Q: What does ωB97X-D3(BJ) give for an intermediate in the gas-phase formation of IrF5I and SiH2FI from IrF6 and SiH2I2 via ligand exchange (quartet, whose only reacting bonds are the old Ir-F and the new Si-F)?
A: The Si-F distance (bond that the reaction forms) is 1.68 Å and the Si-F Mayer bond order (bond that the reaction forms) is 0.80.

Task: estimate the RPBE//rev-vdW-DF2 result for adsorbed MoO2Br on Mo(110) with preadsorbed O at 10.7 atoms/nm² (1.12 nm² cell) (remark: the same calculation in rev-vdW-DF2 missed its lab check on clean surfaces; the layer rearranges into a higher form than its reference, and a lower one may exist; an adsorbed state may be short-lived; the layer has a lower arrangement that the search missed).
Answer: change in adsorption energy from the clean surface (positive if weaker) 1.65 eV

Task: estimate the PW6B95-D3(BJ)//ωB97X-D3(BJ) result for the gas-phase reaction Si(CH3)2(N(CH3)2)2 + C6H5OH → Si(CH3)2(OC6H5)(N(CH3)2) + HN(CH3)2 (second reactant: a molecular model of a phenolic hydroxyl; surface modeled: an oxidised carbon mask, or a resist) (remark: not checked against measurements).
Answer: reaction enthalpy at 298 K -51.2 kJ/mol

Task: estimate the r2SCAN+rVV10 result for a surface Rh atom (bonded to 9 Rh, and to Cl of the adsorbate; level with the adsorbate-free surface's top heavy atom; one of 5 alike) beside reacted SiCl4 (split into Cl3Si (on Rh) and Cl (on Rh)) on clean Rh(111) surface (coverage 1.01 per nm²) (remark: other products may be lower).
Answer: shortest bond length Rh-Rh 2.62 Å, longest bond length Rh-Rh 2.76 Å and bond length Rh-Cl (to the adsorbate) 2.43 Å

Q: What does HSE06 on r2SCAN geometries give for an O atom (bonded to 1 Ga and 3 Zn at 1.85 to 2.11 Å) in amorphous mixed oxide of indium, gallium and zinc in the atomic proportions 1:3:6 (defect-free, quenched sample 3) (remark: such values missed their lab check; a learned potential made the glass; the sign means little, as η is near 1)?
A: The quadrupole coupling C_Q of ¹⁷O is -3.46 MHz.

Q: What does a mean-field microkinetic model on optB88-vdW//rev-vdW-DF2 (worse than guessing on published processes) give for thermal atomic layer deposition of Mo3Si from MoCl5 followed by SiH2I2 on the Si-terminated Mo3Si(110) surface (doses: 10 Pa for 2 s then 100 Pa for 10 s, with 5 s purges) (remark: this model missed its lab check; some by-products' volatility is assumed; no growth of Mo3Si; that may be false, as this functional puts deposition too far uphill; the amount may depend on the film's assumed reach)?
A: The net Mo growth per cycle (200 °C) is 0.079 atoms/nm² and the net Si growth per cycle (200 °C) is 0.16 atoms/nm².

Task: estimate the PBE0-D3(BJ) on r2SCAN+rVV10 geometries result for one Xe atom in non-crystalline SiO2 (at one cell's bottleneck, in a ring of 7 Si and 7 O atoms, centred 2.19 Å from the nearest atom of the undisturbed glass, closest contact Xe to O 2.71 Å) (remark: not checked against measurements; a learned potential made the glass).
Answer: barrier to permeation (highest point of the easiest path through the glass, relative to the free gas) 2.59 eV and barrier to diffusion (highest point of the easiest path through the glass, relative to the lowest site) 2.64 eV

Task: estimate the r2SCAN ΔSCF on r2SCAN+rVV10 geometries result for a surface Hf atom (bonded to 6 O, and to O of the adsorbate; 1.6 Å below the adsorbate-free surface's top heavy atom) beside intact adsorbed SiMe3(OEt) on hydroxylated (-111) face of monoclinic-phase HfO2 bearing 2.3 terminal and 2.3 bridging OH groups per square nanometer (coverage 0.76 per nm²) (remark: its lab check passed, but had no case like this; less sure for a transition metal in a compound).
Answer: core-level Hf 4f7/2 binding-energy shift (relative to the substrate's own line) 0.32 eV, initial-state part of the Hf 4f7/2 shift (relative to the substrate's own line) 0.24 eV and final-state (screening) part of the Hf 4f7/2 shift (relative to the substrate's own line) 0.08 eV

Task: estimate the rev-vdW-DF2//r2SCAN+rVV10 result for the reaction 1/2 Cl2(g) → Cl(surface) on Cl-covered W(110) at a coverage of 1.2 Cl atoms/nm², starting from the clean surface (0.85 nm² cell) (remark: r2SCAN+rVV10 missed its lab check).
Answer: mean reaction energy (from zero up to this coverage) -2.82 eV

Task: estimate the PBEsol on HSE06 geometries result for the Fe_Ti defect in anatase TiO2 (space group I4_1/amd, tetragonal) (charge -2, spin 2, about D2d symmetry, nucleus: O with 2 Ti at 1.83 to 1.91 Å and 1 Fe at 2.04 Å, 2.04 Å from the atom with the most spin, mean of 4 alike).
Answer: isotropic ¹⁷O hyperfine coupling a -13.9 MHz, axial ¹⁷O hyperfine coupling b (A∥ = a + 2b) -1.86 MHz, quadrupole coupling eQVzz/h of ¹⁷O -1.24 MHz and net spin on the atom (in its Voronoi cell) 0.075 electrons

Q: What does r2SCAN+rVV10 give for a shorted parallel-plate capacitor made of (0001)-oriented WZ Al0.67Sc0.33N and (111)-oriented, silicon-terminated CoSi2 electrodes (8 cation planes thick, ordered alloy with zigzag chains of the rarer cation, fluorite-type CoSi2 strained to fit the film, abrupt single-domain model) (remark: not checked against measurements)?
A: The lower principal strain of the electrode to fit the film (positive if tensile) is -1.7 % and the higher principal strain of the electrode to fit the film (positive if tensile) is -1.2 %.

Q: What does ωB97M-V//ωB97X-D3(BJ) give for the gas-phase dissociative electron attachment e⁻ + Nb(OEt)3 → Nb(OEt)2⁻ + OEt (remark: not checked against measurements; a structure keeps a stray imaginary mode)?
A: The thermochemical threshold energy at 0 K is 3.61 eV.

Task: estimate the transition-state theory on rev-vdW-DF2//r2SCAN+rVV10 (no better than guessing on published processes) result for the initial uptake of bis(ethylbenzene)molybdenum after the inhibitor aniline (100 Pa; a layer with a one-molecule gap in each cell wherever it stays) on bare W(110) versus amorphous Si3N4 with 4.3 NH2 and 4.3 NH per nm² (precursor at 10 Pa) (remark: this method missed its lab check on sticking probabilities; first steps on ideal surfaces, not a film's selectivity; one patch of a glass that a learned potential made; the slab has a lower form; this approach missed its lab check on selectivity; uptake on Si3N4 is rough; uptake on W(110) may be too high).
Answer: log10 of the uptake rate on W(110) over that on Si3N4 (150 °C) 19.3, log10 of the uptake rate on W(110) over that on Si3N4 (250 °C) 16.9 and log10 of the uptake rate on W(110) over that on Si3N4 (350 °C) 15.3

Q: What does ωB97M(2)//PBE0-D3(BJ) give for the gas-phase reaction CH3NHCN → CH2NCN + H2 (remark: the same calculation in ωB97M-V missed its lab check on main-group barriers)?
A: The activation enthalpy at 298 K (one step) is 401.4 kJ/mol.

Task: estimate the PBEsol ΔSCF on r2SCAN+rVV10 geometries result for a surface Zn atom (bonded to 3 O, and to Cl of the adsorbate; 1.7 Å below the adsorbate-free surface's top heavy atom) beside intact adsorbed InCl3 on clean surface of InGaZnO4 in the amorphous phase (coverage 0.86 per nm²) (remark: its lab check passed, but had no case like this; one small patch, and a learned potential made the glass).
Answer: core-level Zn 2p3/2 binding-energy shift (relative to the substrate's own line) 0.48 eV

Task: estimate the ωB97M-V//PBE0-D3(BJ) result for the gas-phase reaction RhCp(C2H4)2 + NH3 → Rh(NH2)(C2H4)2 + CpH (remark: not checked against measurements).
Answer: reaction enthalpy at 298 K 208.4 kJ/mol, Gibbs energy of reaction at 298 K and 1 bar 200 kJ/mol, Gibbs energy of reaction at 500 K and 1 bar 193 kJ/mol and Gibbs energy of reaction at 700 K and 1 bar 186 kJ/mol